LC-ωPBE-D3(BJ)/SMD//B3LYP-D4 predicts that Si–Sn oxidation by H₂O₂(aq) in SiGeSn modeled as the Si(OH)₃-SnH₃ cluster (3 additional explicit water molecules, 1 M etchant, stepwise oxidation) (remark: this method missed its lab check) has a reactant-complex free energy at 25 °C, referenced to the free reactants of 25.4 kJ/mol, a Gibbs energy change from the separated reactants to the first intermediate (adduct) at 25 °C of 59.9 kJ/mol, a relative Gibbs energy of TS2 (Si-Sn cleavage and H transfer, 25 °C, separated reactants = 0) of 76.3 kJ/mol, a free energy of intermediate 2, with the bond cleaved and a new group on the centre, relative to the isolated reactants at 25 °C of 54.0 kJ/mol, a Gibbs energy of the third transition state relative to the separated reactants (Sn-O forms, O-O breaks and H transfer, 25 °C) of 103.1 kJ/mol and a G_rel of the product complex (25 °C, reference: infinitely separated reactants) of -452.9 kJ/mol.
HSE06 on r2SCAN+rVV10 geometries predicts that polar orthorhombic (Pca21) Hf0.5Zr0.5O2 with Ga on 6.25% of the cation sites and compensating vacancies on 1.56% of the O sites (stress-free, one quasi-random Hf15Zr15Ga2O63 cell, lowest unconstrained path found for polarization reversal in 32 formula units) (remark: not checked against measurements) has a polarization switching barrier of 26.6 meV per formula unit.
HSE06 ΔSCF on r2SCAN geometries predicts that a Ga atom (neighbours O at 1.84, 1.90 and 1.91 Å; H at 1.53 Å; nearest metal Ga at 2.87 Å; 1.53 Å from the defect) at an O vacancy holding one H (charge -1; as H on metal; the missing O was bonded to 1 In, 2 Ga and 1 Zn; nearest metals Zn at 1.5 Å, Ga at 1.8 Å, Ga at 2.1 Å, Zn at 2.6 Å and In at 3.6 Å) in amorphous phase of In-Ga-Zn-O with 2:3:1 cation stoichiometry (remark: not checked against measurements; a learned potential made the glass; metals trap two of the electrons, and in HSE06 such forms are almost never as stable as charge +1; without the cell's charged background, about 0.2 eV higher per unit of positive charge) has a ΔBE(Ga 2p) relative to the Ga mean in the defect-free film of -0.05 eV.
HSE06 (partly with r2SCAN force constants) + T-matrix and Boltzmann transport predicts that Ta on Zn's site in ZnInGaO4 (R3m) (ordered model, charge +3, no free-carrier scattering, 1e20 defects/cm³) (remark: the same calculation in r2SCAN missed its lab check on dopants that give free carriers; the defect's scattering is probably a little low; the real, disordered material conducts heat much less well) has a phonon thermal conductivity normal to the c-axis at 300 K of 18.4 W m-1 K-1 and a κph(300 K) along c of 13.3 W m-1 K-1.
B2GP-PLYP-D3(BJ)//ωB97X-D3(BJ) gives the gas-phase dissociation LaCl3(OH2) → LaCl3 + H2O (remark: not checked against measurements) a bond dissociation energy at 0 K of 1.04 eV.
r2SCAN+rVV10//rev-vdW-DF2 predicts that CH3C(CH)CH2 adsorbed on Al-terminated RuAl(100) (remark: the same calculation in rev-vdW-DF2 missed its lab check) has a formation energy w.r.t. CH₄(g) + H₂(g) of 3.95 eV.
DFT (r2SCAN) predicts that an O atom (bonded to 2 Ga and 1 Zn; 2.01 Å from the defect) at interstitial H (charge +1; as a hydroxyl; nearest metals Zn at 2.3 Å, Ga at 2.4 Å, Ga at 2.8 Å, Zn at 3.0 Å and Zn at 3.1 Å) in amorphous gallium zinc oxide with an atomic Ga:Zn ratio of 1:2 (remark: not checked against measurements; a learned potential made the glass; includes a lasting rearrangement of the glass; without the cell's charged background, about 0.2 eV higher per unit of positive charge; with the core hole its sign may differ) has an O 1s BE shift (initial state only) vs. mean O BE of the defect-free film of 0.11 eV and an O 1s binding energy shift in the initial-state approximation, relative to the same atom without the defect of 0.28 eV.
r2SCAN+rVV10 gives zinc blende Ga0.75Sc0.25N with Lu on 8.33% of the cation sites (stress-free, one quasi-random Ga32Sc12Lu4N48 cell) a Q_Bader(Ga), mean of 1.62 e, a Q_Bader(Sc), mean of 1.88 e, a Q_Bader(Lu), mean of 1.92 e and a Q_Bader(N), mean of -1.71 e.
r2SCAN+rVV10 gives an F atom (bonded to 2 W of the surface) of reacted SF6 (split into FS (on W) and 5 × F (on W)) on pristine W(110) (at a coverage of 0.88/nm²) (remark: other products may be lower) a bond length between adsorbate F and surface W of 2.11 angstrom and a height z (z = 0 at the top heavy atom of the adsorbate-free surface) of 1.6 angstrom.
rev-vdW-DF2 on r2SCAN+rVV10 geometries predicts that the reaction Ti-O + H2 → Ti-H + H-O of one molecule with one Ti-O bond in TiO₂ (amorphous) (for one 1.87 Å Ti–O bond chosen for its low-energy transition state, attacked Ti coordinated by 5 O, leaving O by 3 Ti, Ti–O–Ti angles 101° and 124° to that bond) (remark: barely checked against measurements; a learned potential made the glass; other bonds change too; probably about 0.2 eV too low, to judge by coupled cluster on molecules; the search is unsure in glasses with a metal; reducing the cations instead may be far more favourable; the attacked bond doesn't fully break) has a transition-state energy relative to the gas-phase molecule and pristine glass of 1.20 eV.
HSE06 on r2SCAN geometries gives an O atom (bonded to 3 In and 1 Zn; 3.64 Å from the defect) at an O vacancy (charge +2; the missing O was bonded to 3 In; nearest metals In at 2.2 Å, In at 2.2 Å, In at 2.8 Å, In at 3.3 Å and In at 3.6 Å) in amorphous indium zinc oxide with an atomic In:Zn ratio of 2:1 (remark: such values missed their lab check; a learned potential made the glass; includes a lasting rearrangement of the glass) a ¹⁷O quadrupole coupling constant (C_Q) of 4.33 MHz.
scalar-relativistic r2SCAN predicts that an isolated neutral Ga–Ge atom pair (lowest-lying electronic state obtained) has a HOMO energy at 0.6 Å of -2.05 eV, a HOMO energy at 0.7 Å of -2.05 eV, a HOMO energy at 0.8 Å of -7.07 eV, a HOMO energy at 0.9 Å of -6.88 eV, a HOMO energy at 1 Å of -6.48 eV and a HOMO energy at 1.1 Å of -6.41 eV.
r2SCAN+rVV10 predicts that the reaction H2 → H* + H* on bare WC(0001), ending in W (A = 0.88 nm² per cell) (remark: not checked against measurements) has a reaction energy with the products still adsorbed and the surface annealed, referenced to the separated reactants of -2.30 eV.
DFT (r2SCAN) predicts that an extra Cd atom in amorphous SiO2 (charge +2, mean over cells' lowest sites) (remark: this method missed its lab check; a learned potential made the glass) has a distance from Cd to its nearest neighbor of 2.26 angstrom.
RPBE//rev-vdW-DF2 predicts that the cyclo-CCCH(O)CHCHCH adsorption structure on Mo(321) (remark: the same calculation in rev-vdW-DF2 missed its lab check) has a formation energy referenced to gas-phase H₂O, CH₄ and H₂ of 6.79 eV.
r2SCAN+rVV10 gives PH₃ adsorption on the bare alpha-quartz SiO₂(0001) slab capped by siloxane bridges (molecular adsorption, coverage 0.70 nm⁻²) a total Bader charge summed over the adsorbate atoms, net of nuclear charge of 0.01 e and an adsorbate-induced shift of the vacuum level of -0.01 eV.